Calculated properties

SevenNet-0 (machine-learned potential) run on orthorhombic NbVN2 (niobium vanadium nitride) [Pmm2, No. 25] finished: G_Hill = 106.4 GPa, modulus of elasticity (Hill average) = 285.9 GPa, VRH Poisson's ratio = 0.344, longitudinal wave velocity of the polycrystalline aggregate = 7.974 km s⁻¹, polycrystalline shear wave velocity = 3.890 km s⁻¹, Debye temperature from elastic constants = 600.9 K
AM05 run on orthorhombic Nb2O5 (niobium oxide) [Pnma, No. 62] finished: computed lowest direct bandgap = 2.888 eV; vs experimental value: Nb2O5 (orthorhombic, Pbam): band gap 3.5 eV
WC run on Li2GeTe3 [Cm], Cm order finished: computed electronic band gap = 0.39 eV
DFT (r2SCAN) run on MoIr3Pt4 [I4/mmm] finished: spectral reflectance at 589 nm = 73.33 %, n(589 nm) = 3.007, absorption index k at 589 nm = 5.390, n(193 nm) = 1.062, absorption index k at 193 nm = 1.907